a silicon dangling bond back-bonded to three silicon atoms near the interface of HfO2 with Si(001) (0.7 Å into the Si from interface 2, the lower (001) face of Si against HfO2, total charge 0, reaction: Si• + HCl → Si-Cl + H) was studied in r2SCAN+rVV10 (remark: one path at one site in one model; the released atom ends up bonded, not free; the products have a lower arrangement; not checked against measurements), where its energy of the final state relative to the neutral dangling bond alone and HCl in the gas equals -1.16 eV.
Within HSE06, a Ga DB (As_2O back-bonded) near Al2O3/GaAs(001) with Ga termination (0.5 Å into the GaAs from interface 2, the lower cation-terminated (001) face of GaAs against Al2O3, total charge 0, reaction: among the atoms of Ga• + HCl, a step that breaks Ga-As, O-Al, O-Al and O-H and forms Ga-H, Al-O and O-Al) (remark: one path at one site in one model; an end point may not be fully relaxed; may include a change elsewhere in the stack; the path dips below its end; not checked against measurements) is found to have an energy of the final state relative to the neutral dangling bond alone and HCl in the gas of 0.13 eV.
a Si dangling bond (backed by one Ge, one O and one Si) near the interface of HfO2/SiO2 on Si0.75Ge0.25(001) strained to Si (0.6 Å into the Si0.75Ge0.25 from interface 1, the upper (001) face of Si0.75Ge0.25 against SiO2, total charge 0, reaction: Si• + HCl → Si-Cl + H) was studied in HSE06 (remark: one path at one site in one model; the released atom ends up bonded, not free; an end point may not be fully relaxed; the products have a lower arrangement; not checked against measurements), where its energy of the final state relative to the neutral dangling bond alone and HCl in the gas equals 0.17 eV.